According to optB88-vdW//r²SCAN+rVV10, dichlorobis(cyclopentadienyl)hafnium adsorbed on SiOCH model surface of methylated a-SiO2 (2.8 Si-CH3/nm², 1.4 OH/nm²) (1.45 nm² of surface per supercell) (remark: not checked against measurements; one patch of a glass that a learned potential made; the slab may have a lower form) has a molecular adsorption energy (negative if bound) of -1.07 eV.